First-principles data

When V2Ta3Nb2C7 (vanadium tantalum niobium carbide) (space group R3m) is calculated with HSE12s, the density of electronic states g(E) within roughly 0.4 eV on either side of the Fermi level is 0.300 states/eV per atom.
When a neutral P-on-As antisite (site 2 of 5) in In4Al4P3As5 (space group Cm) (32-atom cell, from the pure elements) is calculated with PET-OMat-S (machine-learned potential), the E_f is -0.14 eV.
When the (100) surface of ZnSe (space group Pmmn) (8.0 Å film) is calculated with hybrid DFT (HSE06), the electron affinity (EA) is 3.60 eV. Experiment gives ZnSe (F-43m) an electron affinity of 4.09 eV (300 K).
We ran hybrid DFT (HSE06) on Se_S⁰ (site 1 of 2) in Pb6S2Se3Te (space group P3m1) (36-atom host supercell, chemical potentials taken from the elemental phases) (remark: doubtful: it includes the strain energy of another functional's geometry) and found that its E_f is -0.09 eV.
When Cu_Rh (site 2 of 3) in La2Rh4AgAs3 (lanthanum rhodium silver arsenide) (space group C222) (on 1 of 12 sublattice sites) is calculated with PET-OMat-S (machine-learned potential), the substitution energy E_sub is 0.95 eV.
When Ti_U in LiCaUF8 (lithium calcium uranium fluoride) (space group I-4) (on 1 of 4 sublattice sites) is calculated with DFT-PBEsol, the length of lattice vector a is 5.182 Å, the lattice constant c is 10.67 Å, the doped-site bond distance d_avg, averaged over the 8 nearest neighbours is 2.017 Å and the atomic volume change ΔΩ/Ω_0 is -4.032 %.
We ran DFT (r2SCAN) on Ti10B5CSi4 (space group Pm) and found that its enthalpy of formation is -0.58 eV/atom.
When Sn_In in ZrPtPdIn intermetallic (space group F-43m) (on 1 of 8 sublattice sites) is calculated with hybrid DFT (HSE06), the density of electronic states g(E) within roughly 0.4 eV on either side of the Fermi level is 0.447 states/eV per atom.
When the (110) face of HgZn2S3 (mercury zinc sulfide) (space group P2_1) (11.4 Å slab) is calculated with hybrid DFT (HSE06), the mean nearest-neighbour distance is 2.330 Å, the slab thickness between the outermost nuclei is 10.83 Å and the minimum atomic pair distance r_min is 2.232 Å.
We ran HSE06+D3(BJ) on a neutral Hf vacancy in HfAt4 (space group P-1) (30-atom cell, Hf-rich) (remark: doubtful: it includes the strain energy of another functional's geometry) and found that its E_f is 4.54 eV.
We ran PET-OMat-S (machine-learned potential) on Ni_Au in Ba2Au intermetallic (space group I4_1/amd) (on 1 of 8 sublattice sites) and found that its substitution energy E_sub is 1.72 eV.
We ran hybrid DFT (HSE06) on the (110) surface of ZnMoO4 (space group P2/c) (7.2 Å film) and found that its γ_surf is 0.43 J/m².
When HCoOCl (space group P6_3mc) is calculated with DFT-PBEsol, the largest local spin magnetic moment μ_spin is 2.524 μ_B.
We ran DFT (r2SCAN) on a neutral Ga vacancy (site 1 of 2) in In3Ga2As2Sb3 (space group Imm2) (30-atom cell, from the pure elements) and found that its E_f is 2.82 eV.
We ran SevenNet-0 (machine-learned potential) on Pt substituting for Hf (4-fold site) in Hf3Si2 (space group P4/mbm) (1 in 24) and found that its substitution energy E_sub is 0.20 eV.
We ran HISS on the (100) surface of La4HfAs5 (space group I4) (18.8 Å film) (remark: doubtful: it includes the strain energy of another functional's geometry) and found that its γ_surf is 0.95 J/m².